Computed values

amorphous Ga-Zn oxide (Ga:Zn = 5:1), Zn atom (bonded to 4 O; 3.55 Å from the defect) at an O vacancy (charge 0; the missing O was bonded to 3 Ga; nearest metals Ga at 1.5 Å, Ga at 1.6 Å, Ga at 2.2 Å, Ga at 3.1 Å and Zn at 3.5 Å) by DFT (r2SCAN) (remark: such values missed their lab check; a learned potential made the glass) → quadrupole coupling C_Q of ⁶⁷Zn -26.7 MHz, field-gradient asymmetry η 0.54
ordered Hf₀.₅Zr₀.₅O₂ (Pc), chromium substitutional on hafnium, polar orthorhombic phase, Hf and Zr in alternate (001) planes, charge -1, spin 3/2, about C1 symmetry, nucleus: O with 1 Cr at 2.10 Å, 2 Zr at 2.13 to 2.30 Å and 1 Hf at 2.24 Å, 2.1 Å from the atom with the most spin by hybrid DFT (HSE06) → principal ¹⁷O hyperfine value (smallest in size) 1.43 MHz, principal ¹⁷O hyperfine value (middle in size) 1.70 MHz, principal ¹⁷O hyperfine value (largest in size) 4.39 MHz, core-polarization part of the isotropic ¹⁷O hyperfine coupling -0.44 MHz
alpha-GaN, tin substitutional on gallium paired with the nitrogen vacancy, charge +1, spin 1/2, about C1 symmetry, nucleus: Ga with 3 N at 1.92 to 1.94 Å, 3.4 Å from the atom with the most spin by DD-PBE0 on HSE06 geometries (remark: the isotropic part lacks core polarization) → isotropic ⁶⁹Ga hyperfine coupling a 428 MHz, axial ⁶⁹Ga hyperfine coupling b (A∥ = a + 2b) 29.0 MHz
second transition state in the aqueous oxidation of the Si-Si bond of Si(OH)3-Si(SiH3)(GeH3)2 (a cluster model of SiGe) by peracetic acid, 3 further explicit waters, etchant at 1 mol/L, multistep oxidation; at this point: H transfer by B3LYP-D4/C-PCM → Si-Si distance (bond to the leaving group) 2.368 Å, magnitude of the imaginary frequency 567 cm-1
Pd_2 cluster on the bare buckled-dimer Si(100) surface in its p(2×2) cell, lowest-energy 3D or upright configuration by r2SCAN+rVV10 (remark: an atom lies within the surface) → shortest Pd-Pd distance within the cluster 2.66 Å, shortest distance to a surface Si atom 2.38 Å, net Bader charge on the cluster -0.79 e, net Hirshfeld spin moment on the cluster 0.0 μB, adhesion energy against the free cluster frozen in this shape (positive if bound) 6.52 eV
gas-phase reaction GaH(CH₃)₂ + H₂ → GaH₂(CH₃) + CH₄ by transition-state theory with Eckart tunneling on PBE0-D3(BJ)//ωB97X-D3(BJ) (remark: the same calculation in ωB97M-V missed its lab check on rates) → log10 of the rate constant in cm³ molecule⁻¹ s⁻¹ (100 °C, high-pressure limit) -28.0, log10 of the rate constant in cm³ molecule⁻¹ s⁻¹ (200 °C, high-pressure limit) -24.8, log10 of the rate constant in cm³ molecule⁻¹ s⁻¹ (300 °C, high-pressure limit) -22.5, log10 of the rate constant in cm³ molecule⁻¹ s⁻¹ (400 °C, high-pressure limit) -21.0
amorphous multicomponent oxide with In, Ga and Zn cations in a mole ratio of 1:4:1, Ga atom (bonded to 4 O; 3.90 Å from the defect) at an O vacancy (charge 0; the missing O was bonded to 3 Ga; nearest metals Ga at 1.4 Å, Ga at 1.7 Å, Ga at 2.0 Å, Ga at 3.3 Å and Ga at 3.7 Å) by DFT (r2SCAN) (remark: such values missed their lab check; a learned potential made the glass; includes a lasting rearrangement of the glass) → quadrupole coupling C_Q of ⁷¹Ga -19.1 MHz, field-gradient asymmetry η 0.64
titanium-doped HfO₂ in the polar Pca2_1 phase, Ti on 6.25% of cation sites, (111) film under -2% biaxial strain, one quasirandom Hf₃₀Ti₂O₆₄ supercell, lowest of the unconstrained polarization-reversal paths found, 32 f.u. reversed by DFT (r2SCAN) (remark: not checked against measurements) → switching barrier 28.6 meV per formula unit
the reaction Si2Cl6* → 2 SiCl3* on Si-terminated NiSi2(111) precovered with 15.6 Si per nm², 1.15 nm² cell by RPBE//rev-vdW-DF2 (remark: a lower path, on which other bonds change too, may exist; only an estimate, as no saddle converged; further bonds break past the saddle) → energy of the transition state relative to the gas-phase reactant 3.38 eV
gas-phase reaction In(CH₃)₃ + PH₃ → In(CH₃)₂(PH₂) + CH₄ by r2SCAN-D4//ωB97X-D3(BJ) (remark: the same calculation in ωB97M-V missed its lab check on activation energies) → activation enthalpy at 298 K (from separated reactants, singlet path) 83.8 kJ/mol
water molecule taken up intact or as two OH groups by an amorphous oxide of indium, gallium and zinc in the atomic ratio 1:1:2, at a site beside a void where it rests at charge 0 as two hydroxyls, with O bonded to Zn at 2.06 Å, Zn at 2.08 Å, In at 2.18 Å, and O bonded to Ga at 1.90 Å, Zn at 2.07 Å, Fermi level at the conduction band minimum, against water vapour by HISS (remark: a learned potential made the glass; not checked against measurements, and a related check on crystals missed; without dispersion; one site in one model) → formation energy (charge 0) -1.58 eV
reaction Cu(hfac)(vtms)(g) + 2 Al(CH3CH(CH2)CH3)3(g) → CuAl2(s) + vtms(g) + 19/8 CH3C(CH2)CH3(g) + 13/2 CH2CCH2(g) + 2 H2O(g) + 6 HF(g), hfac: hexafluoroacetylacetonate, vtms: vinyltrimethylsilane, SiC5H12 by optB88-vdW//rev-vdW-DF2 (remark: this method missed its lab check, putting depositions too far uphill) → electronic reaction energy 12.82 eV, reaction free energy with each gas at 1 bar (200 °C) 0.26 eV, reaction free energy with each gas at 1 bar (300 °C) -2.10 eV, reaction free energy with each gas at 1 bar (400 °C) -4.45 eV